DFT results

Task: estimate the vdW-DF-cx result for anti-K2NiF4-type K4OBr2 (ε_[110] = +2%, uniaxial).
Answer: E(ε) − E(0) 0.937 meV per atom and stress along the uniaxial loading direction (positive for tension) 0.470 GPa

Task: estimate the r²SCAN+D3(BJ) result for Xe [Im-3m].
Answer: volume 62.9 Å³ per atom